Crystal & Space group & System & Theory & Remark & Hole effective mass m$_h$* harmonically averaged over directions [m₀] \\
\hline
C$_6$H$_4$N$_2$O & P2$_1$/c & P = 0.5 GPa & r2SCAN+D4 & doubtful & 3.923 \\